Computed values

## Ba2Sr2SnS5 (space group Cm)
PET-OMat-S (machine-learned potential) results
remark: doubtful: the cell and its end members may not have kept one structure
energy of mixing from Sr4SnS5 and Ba4SnS5 in the I4/m structure: 10.89 meV/atom